Calculated properties

We ran r2SCAN on a (001) slab of AlCo₂ZrSc (Imm2) (Zr-terminated, with Co₂Al beneath) and found that its WF is 2.7 eV.

We ran r2SCAN on a (110) slab of Ni₄YSi (Cmmm) (Ni-terminated, with NiSi beneath) and found that its WF is 4.8 eV.

When the (010) surface of AuTe2Cl (Cmcm) (ending in Cl over 2 Te) is calculated with r²SCAN+rVV10, the WF is 5.0 eV.

When the (100) surface of MoCr2MnAl2 (P4mm) (ending in MoCrAl over CrMnAl) is calculated with r2SCAN, the WF is 3.9 eV.

We ran r2SCAN on a (201) slab of Fe₅O₇ (C2/m) (terminated by a half-occupied layer of O, with FeO beneath) and found that its WF is 5.5 eV.

When a (0001) slab of Y₅Ge₃ (P6₃/mcm) (terminated by a half-occupied layer of Y, with Y₃Ge₃ beneath) is calculated with r2SCAN, the WF is 2.3 eV.

We ran r2SCAN on a (111) slab of epsilon-FeSi (P2₁3) (Si-terminated, with 3 Fe beneath) and found that its WF is 4.8 eV.

When the (10-10) surface of B82-Zr2Al (P63/mmc) (ending in ZrAl over ZrAl) is calculated with r2SCAN, the WF is 3.9 eV.

When a (111) slab of UB₁₂ (Fm3̄m) (terminated by 3 B, with U beneath) is calculated with r2SCAN, the WF is 4.7 eV. In experiments on UB12 (Fm-3m), the work function is 2.89 eV (thermionic emission).

We ran r2SCAN on a (110) slab of Au₅V (Cmmm) (terminated by a half-occupied layer of Au, with Au and Au beneath) and found that its WF is 4.9 eV.

When a (101) slab of Co₄Fe₃Si (I4/mmm) (Co-terminated, with Si beneath) is calculated with r2SCAN, the WF is 4.2 eV.

We ran r2SCAN on the (001) surface of Zr3ZnO (Cmcm) (ending in Zr over O) and found that its WF is 3.4 eV.